r2SCAN meta-GGA gives Cd6S5Se (space group P3m1) (remark: doubtful: it includes the strain energy of another functional's geometry) an E$_{f}$ of -0.8 eV atom⁻¹.

r2SCAN meta-GGA gives tetragonal BaAgTeF (space group P4/nmm, tetragonal) (remark: doubtful: it includes the strain energy of another functional's geometry) an E$_{f}$ of -2.1 eV atom⁻¹.

PET-MAD-S 1.6 (machine-learned potential) gives trigonal Y$_{3}$Sc$_{2}$AlN$_{6}$ (space group P3m1, trigonal) (7% unlike-species pairs, P3m1 ordering) an E$_{f}$ of -1.8 eV atom⁻¹.

MS2 gives trigonal MgZn$_{2}$O$_{3}$ (space group P3m1, trigonal) (remark: doubtful: it includes the strain energy of another functional's geometry) an E$_{f}$ of -1.8 eV atom⁻¹.

GGA-PBEsol predicts that PtCuGa2 (space group P4/mmm) has an E$_{f}$ of -0.3 eV atom⁻¹.

GGA-PBE predicts that tetragonal Y$_{2}$CoGa$_{8}$ (space group P4/mmm, tetragonal) has an E$_{f}$ of -0.5 eV atom⁻¹.

SevenNet-l3i5 (machine-learned potential) predicts that SnCd3S4 (space group Cmmm) has an E$_{f}$ of -0.5 eV atom⁻¹.

GGA-PBEsol predicts that TaSi4Ge5 (space group I-4m2) has an E$_{f}$ of 0.3 eV atom⁻¹.

PET-OMat-S (machine-learned potential) predicts that hexagonal ordered W$_{0.75}$Mo$_{0.25}$S$_{2}$ (space group P$\bar{6}$m2, hexagonal) (remark: doubtful: it includes the strain energy of another functional's geometry) has an E$_{f}$ of -0.8 eV atom⁻¹.

PET-OMat-S (machine-learned potential) predicts that tetragonal NiCdZn$_{2}$ (space group P4/mmm, tetragonal) has an E$_{f}$ of -0.1 eV atom⁻¹.

r2SCAN meta-GGA gives monoclinic Sn$_{2}$Ge$_{3}$Si$_{7}$ (space group Cm, monoclinic) an E$_{f}$ of 0.1 eV atom⁻¹.

r2SCAN meta-GGA predicts that tetragonal Cs$_{2}$SnBrClI$_{4}$ (space group I4mm, tetragonal) has an E$_{f}$ of -1.4 eV atom⁻¹.

GGA-PBE predicts that rhombohedral Rb$_{2}$Al$_{2}$SO$_{3}$ (space group R$\bar{3}$m, rhombohedral) has an E$_{f}$ of -2.2 eV atom⁻¹.

SevenNet-l3i5 (machine-learned potential) predicts that rhombohedral Nb$_{3}$N$_{2}$ (space group R$\bar{3}$m, rhombohedral) has an E$_{f}$ of -0.8 eV atom⁻¹.

GGA-PBEsol predicts that tetragonal CrTiHfN$_{3}$ (space group I4mm, tetragonal) has an E$_{f}$ of -1.5 eV atom⁻¹.

MACE-MPA-0 (machine-learned potential) predicts that Ge2InSbSe5 (space group R3m) (remark: doubtful: it includes the strain energy of another functional's geometry) has an E$_{f}$ of -0.3 eV atom⁻¹.

SevenNet-0+D3(BJ) (machine-learned potential) predicts that monoclinic HfSiN$_{2}$O (space group Cc, monoclinic) has an E$_{f}$ of -1.9 eV atom⁻¹.

PET-MAD-S 1.6 (machine-learned potential) gives monoclinic AlGa$_{2}$N$_{3}$ (space group Cm, monoclinic) an E$_{f}$ of -1.0 eV atom⁻¹.

PET-OMat-S+D3(BJ) (machine-learned potential) predicts that monoclinic Hf$_{2}$ZrTiS$_{8}$ (space group P2/m, monoclinic) has an E$_{f}$ of -1.6 eV atom⁻¹.

SevenNet-0 (machine-learned potential) predicts that CsRbPbCl6 (space group F-43m) has an E$_{f}$ of -1.4 eV atom⁻¹.

rev-vdW-DF2 predicts that monoclinic TiTaWN$_{3}$ (space group Pm, monoclinic) has an E$_{f}$ of -1.4 eV atom⁻¹.

GGA-PBE predicts that orthorhombic Sm$_{3}$Co$_{6}$Sn$_{5}$ (space group Immm, orthorhombic) has an E$_{f}$ of -0.3 eV atom⁻¹.

PET-OMat-S (machine-learned potential) gives tetragonal La$_{2}$IrCuSb$_{4}$ (space group P$\bar{4}$m2, tetragonal) an E$_{f}$ of -0.7 eV atom⁻¹.

TPSS predicts that monoclinic LaP$_{3}$O$_{8}$ (space group Cm, monoclinic) (remark: doubtful: it includes the strain energy of another functional's geometry) has an E$_{f}$ of -2.1 eV atom⁻¹.

GGA-PBEsol gives EuReSbBi (space group I4/mmm) an E$_{f}$ of -0.1 eV atom⁻¹.

DFT-LDA predicts that InSbTeSe (space group Ima2) (remark: doubtful: it includes the strain energy of another functional's geometry) has an E$_{f}$ of -0.1 eV atom⁻¹.

PBE+D3 gives cubic magnesium phosphide (space group Pn$\bar{3}$m, cubic) an E$_{f}$ of -0.5 eV atom⁻¹. When Mg3P2 (Ia-3) is measured, the formation enthalpy is -464 kJ/mol (298 K).

GGA-PBE predicts that orthorhombic Au$_{4}$NiIn$_{2}$Sn (space group Pmm2, orthorhombic) (remark: doubtful: it includes the strain energy of another functional's geometry) has an E$_{f}$ of 0.0 eV atom⁻¹.

GGA-PBE predicts that hexagonal MgCo$_{6}$P$_{4}$ (space group P$\bar{6}$m2, hexagonal) has an E$_{f}$ of -0.6 eV atom⁻¹.

MS2 gives hexagonal Pd$_{6}$Si$_{2}$Ge (space group P$\bar{6}$, hexagonal) (remark: doubtful: it includes the strain energy of another functional's geometry) an E$_{f}$ of -0.7 eV atom⁻¹.

GGA-PBEsol gives rhombohedral Mn$_{2}$ZrPbO$_{6}$ (space group R3, rhombohedral) an E$_{f}$ of -2.1 eV atom⁻¹.

PET-OMat-S (machine-learned potential) gives InGaAs2 (space group Pmmn) (remark: doubtful: it relaxed to a cell whose proportions differ from the given one's by over 8%) an E$_{f}$ of 0.0 eV atom⁻¹.